Crystal	Method	Remark	Result
a single Co adatom at a B step (with a triangular microfacet) of Zr(0001)	transition-state theory on r²SCAN+rVV10 with PBEsol's prefactor	this method missed its lab check on barriers; functionals disagree on its spin; the slab's magnetism may be an artefact; only a scale, as the barrier is under 3 kT	per-path rate constant for adatom hopping on the terrace at 250 °C 2.4e+11 s⁻¹; per-path rate constant for adatom hopping on the terrace at 400 °C 4.6e+11 s⁻¹
a single Pd adatom at an A step (with a square microfacet) of Al(111)	transition-state theory on PBEsol with r²SCAN+rVV10's prefactor	the same calculation in r2SCAN+rVV10 missed its lab check on barriers; the adatom is metastable, as it's lower once it enters or rearranges the surface; only a scale, as the barrier is under 3 kT	per-path rate constant for adatom hopping on the terrace at 25 °C 2e+11 s⁻¹; per-path rate constant for adatom hopping on the terrace at 100 °C 3.4e+11 s⁻¹; per-path rate constant for adatom hopping on the terrace at 250 °C 6e+11 s⁻¹; per-path rate constant for adatom hopping on the terrace at 400 °C 8.3e+11 s⁻¹
one Nb adatom at the triangular-microfaceted B step of the Au(111) surface	transition-state theory on PBEsol with r²SCAN+rVV10's prefactor	the same calculation in r2SCAN+rVV10 missed its lab check on barriers	per-path rate constant for adatom hopping on the terrace at 25 °C 8e+09 s⁻¹; per-path rate constant for adatom hopping on the terrace at 100 °C 2.5e+10 s⁻¹; per-path rate constant for adatom hopping on the terrace at 250 °C 9.3e+10 s⁻¹
isolated Ag adatom at the A-type step (square microfacet) of Ti(0001)	transition-state theory on RPBE with PBEsol's prefactor	the same calculation in r2SCAN+rVV10 missed its lab check on barriers; only a scale, as the barrier is under 3 kT	per-path rate constant for adatom hopping on the terrace at 25 °C 2.4e+11 s⁻¹; per-path rate constant for adatom hopping on the terrace at 100 °C 3.5e+11 s⁻¹; per-path rate constant for adatom hopping on the terrace at 250 °C 5.4e+11 s⁻¹; per-path rate constant for adatom hopping on the terrace at 400 °C 6.8e+11 s⁻¹
a single Bi adatom at an A step (with a square microfacet) of Ag(111)	transition-state theory on r²SCAN+rVV10	this method missed its lab check on barriers; only a scale, as the barrier is under 3 kT	per-path rate constant for adatom hopping on the terrace at 25 °C 8.7e+10 s⁻¹; per-path rate constant for adatom hopping on the terrace at 100 °C 1.5e+11 s⁻¹; per-path rate constant for adatom hopping on the terrace at 250 °C 2.8e+11 s⁻¹; per-path rate constant for adatom hopping on the terrace at 400 °C 4e+11 s⁻¹
isolated Rh adatom at the A-type step (square microfacet) of Re(0001)	transition-state theory on PBEsol with r²SCAN+rVV10's prefactor	the same calculation in r2SCAN+rVV10 missed its lab check on barriers	per-path rate constant for adatom hopping on the terrace at 25 °C 680 s⁻¹; per-path rate constant for adatom hopping on the terrace at 100 °C 60000 s⁻¹; per-path rate constant for adatom hopping on the terrace at 250 °C 9.9e+06 s⁻¹; per-path rate constant for adatom hopping on the terrace at 400 °C 1.7e+08 s⁻¹
one W adatom at the triangular-microfaceted B step of the Ru(0001) surface	transition-state theory on r²SCAN+rVV10 with PBEsol's prefactor	this method missed its lab check on barriers; the adatom is metastable, as it's lower once it enters or rearranges the surface; the program warned about an electronic state; the slab's magnetism may be an artefact	per-path rate constant for adatom hopping on the terrace at 25 °C 46 s⁻¹; per-path rate constant for adatom hopping on the terrace at 100 °C 6600 s⁻¹; per-path rate constant for adatom hopping on the terrace at 250 °C 1.9e+06 s⁻¹; per-path rate constant for adatom hopping on the terrace at 400 °C 4.3e+07 s⁻¹
isolated Sn adatom at the A-type step (square microfacet) of Pt(111)	transition-state theory on RPBE with PBEsol's prefactor	the same calculation in r2SCAN+rVV10 missed its lab check on barriers	per-path rate constant for adatom hopping on the terrace at 25 °C 2.2e+09 s⁻¹; per-path rate constant for adatom hopping on the terrace at 100 °C 8.4e+09 s⁻¹; per-path rate constant for adatom hopping on the terrace at 250 °C 3.9e+10 s⁻¹